* Y6Si2AsTe3 (space group P-1), neutral missing tellurium atom (VTe) (site 2 of 2), vs. pure elements, 36 atoms/cell: HSE06 hybrid DFT (remark: doubtful: it includes the strain energy of another functional's geometry) energy of formation 4.19 eV
* Pt4Si (space group P4/nmm), neutral hydrogen in an interstitial position (H_i), 40-atom supercell, Si-rich conditions: r2SCAN+rVV10 energy of formation 0.37 eV
* TaW3S7Te (space group P3m1), neutral sulfur interstitial (S_i), vs. pure elements, 36 atoms/cell: rVV10 (remark: doubtful: the cells may differ in a second way, such as a distortion that only some of them made, so their differences needn't come from the stated change) energy of formation -0.11 eV
* Mo7Ni (space group Im-3m), neutral missing molybdenum atom (VMo) (next to 8 Mo), 32-atom supercell, Mo-rich conditions: DFT (PBEsol) energy of formation 2.85 eV
* AuSn2Sb (space group R3m), neutral Sn vacancy (site 1 of 2), 28-atom cell, from the pure elements: MS-B86bl (remark: doubtful: it includes the strain energy of another functional's geometry) energy of formation 0.33 eV
* K2TlAsCl6 (space group R3), neutral thallium antisite on the potassium site (TlK) (site 1 of 2), vs. pure elements, 30 atoms/cell: DFT-LDA (remark: doubtful: it includes the strain energy of another functional's geometry) energy of formation 2.32 eV
* MgZn3SeTe3 (space group Pmm2), neutral magnesium interstitial (Mg_i), vs. pure elements, 32 atoms/cell: r2SCAN+SOC (remark: doubtful: it includes the strain energy of another functional's geometry) energy of formation 1.04 eV
* V3Cr5 (space group Im-3m), neutral V-on-Cr antisite (next to 8 Cr), 32-atom cell, Cr-rich: HSE06 hybrid DFT (remark: doubtful: it includes the strain energy of another functional's geometry) energy of formation -2.62 eV
* AgIn4AlSe8 (space group P-42m), neutral oxygen in an interstitial position (O_i), vs. pure elements, 28 atoms/cell: DFT (PBEsol) energy of formation -1.23 eV
* Nb3SiN (space group Cmcm), neutral boron in an interstitial position (B_i), vs. pure elements, 30 atoms/cell: r2SCAN meta-GGA energy of formation 2.03 eV
* CrNiP (space group P-62m), neutral P vacancy (3-fold site), 27-atom cell, from the pure elements: HSE06 hybrid DFT (remark: doubtful: it includes the strain energy of another functional's geometry) energy of formation 3.30 eV
* RuCu3Zn4 (space group P4/mmm), neutral ruthenium antisite on the zinc site (RuZn), vs. pure elements, 32 atoms/cell: r2SCAN meta-GGA energy of formation 1.02 eV
* WMoSi2 (space group P4mm), neutral molybdenum antisite on the tungsten site (MoW), vs. pure elements, 32 atoms/cell: DFT (PBEsol) energy of formation -0.28 eV
* Y2Ni3Cu (space group P6_3/mmc), neutral missing yttrium atom (VY), vs. pure elements, 36 atoms/cell: HSE06 hybrid DFT (remark: doubtful: it includes the strain energy of another functional's geometry) energy of formation -0.38 eV
* HgZn2Se2Te (space group P3m1), neutral selenium antisite on the mercury site (SeHg), vs. pure elements, 24 atoms/cell: N12 (remark: doubtful: it includes the strain energy of another functional's geometry) energy of formation 1.68 eV
* SrPb2O2Cl2 (space group C2/m), neutral strontium antisite on the lead site (SrPb), vs. pure elements, 28 atoms/cell: r2SCAN+rVV10 energy of formation -3.79 eV